First-principles data

cubic Sr3Ir4Al4 in #217
functional: DFT-r2SCAN
Ir-site Vzz: -15.8 ×10²¹ V/m²
EFG asymmetry parameter η at the Ir site: 0.00

monoclinic Bi3AsSe3 in #11, conduction electrons
functional: r2SCAN+SOC
remark: The undoped crystal's own electrons and holes change the coefficient by 10 μV/K or more up to 10¹⁹ per cm³ at 300 K, up to 10¹⁹ at 600 K and up to 10²⁰ at 900 K, and the second set's often at heavier doping and lower temperature too. Those values hang on the gap, and on giving electrons and holes the same relaxation time. r2SCAN usually makes a gap too narrow. HSE06 gives these bands a gap of 0.04 eV
S (900 K, doping 1e+18 cm⁻³): -56 μV K⁻¹

orthorhombic Pd5PtAu2 in #55
functional: DFT-r2SCAN
Pt-site Vzz: 6.13 ×10²¹ V/m²
EFG asymmetry parameter η at the Pt site: 0.32
Au-site Vzz: 0.72 ×10²¹ V/m²
EFG asymmetry parameter η at the Au site: 0.24
magnitude of e²qQ/h at the Au site: 9.56 MHz
highest nuclear quadrupole resonance frequency of gold: 4.83 MHz

monoclinic Cs4AgAuSb2 in #12, 197Au Mössbauer parameters
functional: r2SCAN+rVV10
quadrupole splitting ΔEQ of Au: -5.27 mm/s
Au-site Vzz: -49.6 ×10²¹ V/m²
EFG asymmetry parameter η at the Au site: 0.08

tetragonal MnRu3Al4 in #139
functional: r2SCAN+SOC
magnetic anisotropy energy density: 0.28 MJ/m³
magnetic anisotropy ΔE: 0.19 meV per magnetic atom

kesterite Ag2ZnGeS4, vanadium incorporated on the zinc sublattice
functional: DD-RSH-CAM
(0/+) thermodynamic transition level above the valence band edge: 1.58 eV
(0/+) thermodynamic transition level below the conduction band edge: 1.10 eV

rhombohedral LaSb5O12 (10-14)/orthorhombic Y3TaO7 (100) interface
functional: r2SCAN+rVV10
work of separation per unit area: 1.91 J/m2
dipole potential step across the interface: 3.04 eV

ZrMo2 Laves phase, neutral zirconium vacancy, Zr-rich
functional: DFT-r2SCAN
remark: ends as Mo on Zr's site beside a vacancy of Mo
defect formation energy: 4.90 eV

ZrMnSi in P-62m
functional: DFT-r2SCAN
paramagnetic Curie temperature θp: 684 K

hexagonal La3Mg3AuTl2 in #189
functional: DFT-r2SCAN
Au-site Vzz: -6.97 ×10²¹ V/m²
EFG asymmetry parameter η at the Au site: 0.00
magnitude of e²qQ/h at the Au site: 92.2 MHz
highest nuclear quadrupole resonance frequency of gold: 46.1 MHz

cristobalite-type BAsO4 in I-4, interstitial B
functional: DD-RSH-CAM
remark: further charges may be stable
(+/3+) thermodynamic transition level above the valence band edge: 3.45 eV
(+/3+) thermodynamic transition level below the conduction band edge: 6.08 eV
(0/+) thermodynamic transition level above the valence band edge: 6.24 eV
(0/+) thermodynamic transition level below the conduction band edge: 3.30 eV
(−/0) thermodynamic transition level above the valence band edge: 6.77 eV
(−/0) thermodynamic transition level below the conduction band edge: 2.77 eV

In4Te3 in Pnnm, holes
functional: HSE06+SOC
S (300 K, doping 1e+21 cm⁻³): 6 μV K⁻¹

orthorhombic Mo2C (010)/tetragonal AlInAs2 (100) [zincblende (110)] interface
functional: r2SCAN+rVV10
d_min (film–substrate): 1.97 Å
dipole potential step across the interface: -0.17 eV

I41md NbAs(001) on Cmc21 Ge2ON2(010)
functional: r2SCAN+rVV10
remark: this method failed a lab check: work of separation
work of separation per unit area: 2.08 J/m2

orthorhombic Ca5TaN4F2 in #38
functional: r2SCAN shifted to the HSE06 gap
refractive index n (λ → ∞): 2.39
electronic dielectric constant: 5.72
real part of the complex refractive index at 589 nm: 1.76
zero-frequency electronic birefringence Δn(0): 0.309
Δn at 589 nm: 1.358
direct optical absorption onset E_onset at 1 μm⁻¹: 1.23 eV

orthorhombic Ca8Al2Si in #71
functional: DFT-r2SCAN
Al-site Vzz: -1.67 ×10²¹ V/m²
EFG asymmetry parameter η at the Al site: 0.11
magnitude of e²qQ/h at the Al site: 5.91 MHz
highest nuclear quadrupole resonance frequency of aluminum: 1.77 MHz
Si-site Vzz: -3.10 ×10²¹ V/m²
EFG asymmetry parameter η at the Si site: 0.75

orthorhombic MgIrSn in #62
functional: DFT-r2SCAN
Ir-site Vzz: 8.59 ×10²¹ V/m²
EFG asymmetry parameter η at the Ir site: 0.53

tetragonal BaTiO3 (110)/tetragonal Ga2AsP (100) [zincblende (110)] interface
functional: r2SCAN+rVV10
dipole potential step across the interface: -1.65 eV

V2Rh3Pt3 in P-6m2
functional: r2SCAN+SOC
Rh orbital moment for magnetization along the c axis: 0.017 μB
Pt orbital moment for magnetization along the c axis: 0.031 μB
Rh orbital magnetic moment (spin quantization axis along a): 0.011 μB
Pt orbital magnetic moment (spin quantization axis along a): 0.031 μB

trigonal YMgPt2Al2 in #164
functional: DFT-r2SCAN
lowest plasmon energy: 7.75 eV

alpha-Al2O3 in R-3c, Cl on O's site next to Hf on Al's site
functional: DFT-HSE06
remark: Cl_O–Hf_Al(0) is lower with its parts further apart
(0/+) thermodynamic transition level above the valence band edge: 7.03 eV
(0/+) thermodynamic transition level below the conduction band edge: 1.08 eV

monoclinic MnP4O11 in #14, at 300 K
functional: r2SCAN+U
median phonon mean free path for heat conduction: 3.1 nm
median vg of heat-carrying phonons: 1.7 km/s
median lifetime of heat-carrying phonons: 1.9 ps

monoclinic C9H8N3O5SV in #11
functional: r2SCAN+rVV10 shifted to the HSE06 gap
direct absorption coefficient at 589 nm: 32 per μm

orthorhombic Mg14ZrCu in #38
functional: DFT-r2SCAN
number of electrons outside the atoms per formula unit: 1.16